Calculated properties

With BLYP+D3, we obtain for KBaI2Br in Pmmm (at 1.5 GPa, started as Pmmm) a calculated E_g of 2.91 eV.

Calculations on Li2TiF6 in P4_2/mnm (at 9 GPa) with HSE yield a calculated E_g of 6.81 eV.

With HSE, we obtain for GePbMg2O4 in Pmm2 a calculated E_g of 0.71 eV.

With HSE, we obtain for Sr2NiCuP2 in P-6m2 a calculated E_g of 0.00 eV.